First-principles data

We ran r2SCAN+rVV10 with dielectric-dependent hybrid r2SCAN band edges on a cubic cadmium sulfide (110)/tetragonal InGaP2 (112) [zincblende (110)] stack, coincidence cell 2 (remark: not checked against measurements) and found that its ΔEv (film relative to the substrate) is -1.24 eV and its ΔEc (film relative to the substrate) is -0.54 eV.

When a tetragonal Si3Ge (112) [diamond structure (110)]/tetragonal Ga2AsP (112) [zincblende (110)] stack is calculated with r2SCAN+rVV10 with HSE06 band edges (remark: not checked against measurements), the ΔEv (film relative to the substrate) is 0.26 eV and the ΔEc (film relative to the substrate) is -0.68 eV.

When a film of trigonal titanium diselenide (0001) on rhombohedral neodymium aluminate (0001) is calculated with r2SCAN+rVV10 (remark: this method failed a lab check: work of separation), the separation work is 0.35 J/m².

We ran r2SCAN meta-GGA on crystalline Nb3ScN4 on amorphous hafnium silicate, interfacial oxygen 2 nm⁻² (remark: a learned potential made the glass) and found that its work function of the metal surface exposed by separating the interface is 4.610 eV and its unrelaxed work of adhesion is 2.423 J/m².

We ran r2SCAN+rVV10 on lead (111)/magnesium fluoride (110) and found that its interlayer distance at the interface is 2.60 Å.

We ran r2SCAN with HSE06 band edges on crystalline Mo3TaC4 on amorphous alumina, interfacial oxygen 7 nm⁻² (remark: a learned potential made the glass; doubtful) and found that its hole barrier height is 3.515 eV.

We ran r2SCAN meta-GGA on TiRu on InGaAs2(001) and found that its interfacial energy per unit area (γ_int) is 1.03 J/m².

When orthorhombic ruthenium diboride (001) deposited on hexagonal aluminum nitride (11-20) is calculated with r2SCAN+rVV10 with HSE06 band edges (remark: this method failed a lab check: a barrier's change between two metals on one substrate), the electron barrier height is 3.06 eV and the hole barrier height is 2.58 eV.

We ran r2SCAN+rVV10 on iron (110)/dimolybdenum nitride (101) and found that its interlayer distance at the interface is 1.45 Å.

When a film of cubic hafnium oxide (110) (distorted by relaxation) on hexagonal titanium (0001) is calculated with r2SCAN+rVV10 (remark: this method missed its lab check), the out-of-plane ε∞ of the film is 4.78.

When a film of cubic vanadium nitride (100) on hexagonal Pt2Si3 (0001) is calculated with r2SCAN+rVV10, the separation work is 1.54 J/m², the d_min (film–substrate) is 1.83 Å and the ΔΦ (film relative to the substrate) is -0.65 eV.

When BaHf0.75Sn0.25O3/PbSnO3 on PbSnO3(001) is calculated with a dielectric-dependent hybrid with spin–orbit coupling, the ΔEv (first layer relative to the second layer) is -0.918 eV, the computed band gap of the first layer is 6.297 eV and the computed band gap of the second layer is 3.003 eV.

When Cmcm Sr3Sn2O7(100) on Pbam PbZrO3(001) is calculated with r2SCAN+rVV10 with HSE06 band edges, the ΔEv (film relative to the substrate) is -0.82 eV and the ΔEc (film relative to the substrate) is -0.22 eV.

We ran a dielectric-dependent hybrid with spin–orbit coupling on Ba0.5Sr0.5ZrO3/BaHf0.75Sn0.25O3 on BaHf0.75Sn0.25O3(001) (remark: this method failed a lab check: barrier for electrons) and found that its ΔEc (second layer relative to the first layer) is 0.496 eV.

When a film of tetragonal Si3Ge (210) [diamond structure (310)] on trigonal CaMg2As2 (10-11) is calculated with r2SCAN+rVV10, the separation work is 0.94 J/m², the d_min (film–substrate) is 2.46 Å and the interface dipole barrier is 1.54 eV.

We ran r2SCAN meta-GGA on Os3Be on amorphous alumina (remark: a learned potential made the glass; this method failed a lab check: effective work function on HfO₂) and found that its effective work function (EWF) is 4.269 eV.

We ran r2SCAN+rVV10 with dielectric-dependent hybrid r2SCAN band edges on a tetragonal silver gallium sulfide (101)/tetragonal copper aluminum diselenide (101) stack (remark: not checked against measurements) and found that its ΔEv (film relative to the substrate) is -0.70 eV and its ΔEc (film relative to the substrate) is -0.61 eV.

We ran r2SCAN+rVV10 on calcium (001)/B-terminated zirconium diboride (0001) and found that its ideal work of separation (W_sep) is 3.66 J/m², its W_adh (upper limit 2 × metal surface energy) is 1.10 J/m², its contact angle is 0 deg and its interlayer distance at the interface is 1.99 Å.

We ran r2SCAN+rVV10 on 1L-phosphorene supported on palladium (111) and found that its rigid work of separation is 2.841 J/m², its equilibrium interlayer distance deq is 1.961 Å, its work function Φ of the contact is 5.353 eV and its vacuum level shift on adding the 2D layer is -0.774 eV.

When a film of tetragonal NbRu (110) on monoclinic boron carbide (010) is calculated with r2SCAN+rVV10, the d_min (film–substrate) is 2.06 Å and the interface dipole barrier is 0.00 eV.

When P4/nmm WO3(001) on P-3m1 La2O3(01-11) is calculated with r2SCAN+rVV10 with HSE06 band edges, the ΔEv (film relative to the substrate) is -1.73 eV and the ΔEc (film relative to the substrate) is -5.34 eV.

We ran r2SCAN+rVV10 on a film of CrB-type nickel monoboride (010) on hexagonal Hf3Al3C5 (0001) and found that its separation work is 3.23 J/m², its d_min (film–substrate) is 2.36 Å and its ΔΦ (film relative to the substrate) is 1.89 eV.

We ran r2SCAN+rVV10 with HSE06 band edges on an orthorhombic antimony selenide (100)/cubic indium arsenide (100) stack and found that its ΔEv (film relative to the substrate) is -1.08 eV and its ΔEc (film relative to the substrate) is -0.03 eV.

We ran r2SCAN+rVV10 on Pnma NiGe(001) on Pm-3m SrMnO3(100) (remark: this method failed a lab check: work of separation) and found that its separation work is 2.29 J/m².

We ran r2SCAN with HSE06 band edges on Ir3Bi on amorphous hafnium oxide (remark: a learned potential made the glass; doubtful) and found that its hole barrier height is 3.599 eV.

When a tetragonal HgCdTe2 (001) [zincblende (100)]/cubic germanium (100) stack is calculated with r2SCAN+rVV10 with HSE06 band edges, the ΔEv (film relative to the substrate) is -0.72 eV and the ΔEc (film relative to the substrate) is -0.96 eV.

When hafnium carbide deposited on 6H-SiC (0001) is calculated with r2SCAN with HSE06 band edges (remark: this method failed its lab check), the electron barrier height is 1.20 eV and the hole barrier height is 1.71 eV.

When cubic LaMg2 (100) deposited on cubic indium phosphide (110) is calculated with r2SCAN+rVV10 with HSE06 band edges (remark: this method failed a lab check: a barrier's change between two metals on one substrate), the electron barrier height is 0.15 eV and the hole barrier height is 1.23 eV.

We ran r2SCAN+rVV10 on P63/mmc AuSn(10-10) on Cmcm ZrSi2(021) and found that its separation work is 1.60 J/m², its d_min (film–substrate) is 2.40 Å and its ΔΦ (film relative to the substrate) is -0.55 eV.

When the Ag(Li) alloy at 500 K is calculated with r2SCAN meta-GGA, the free energy of solute segregation to grain boundaries is -0.074 eV, the most negative segregation energy is -0.082 eV and the volume change per dissolved impurity atom is -2.416 Å^3.

When NiGa deposited on aluminum antimonide (001) is calculated with r2SCAN with HSE06 band edges (remark: this method failed a lab check: a barrier's change between two contacts on one III–V crystal; this method failed a lab check: a barrier's change between two nitrides or other such compounds on Si or Ge), the electron barrier height is 1.03 eV and the hole barrier height is 0.54 eV.

We ran r2SCAN+rVV10 with HSE06 band edges on body-centered cubic tungsten (100) deposited on silica (001) [I-42d] (remark: this method failed a lab check: a barrier's change between two metals on one substrate) and found that its electron barrier height is 2.92 eV and its hole barrier height is 4.91 eV. As measured, W on SiO2 (amorphous) has a Schottky barrier for electrons of 3.6 eV (film, 300 K, photoelectric threshold, metal into oxide, internal photoemission).